Computed values

compound, symmetry, functional, magnetic moment per atom [Bohr magnetons per atom]
Al₈CaFe₄, I4/mmm, r²SCAN, 0.61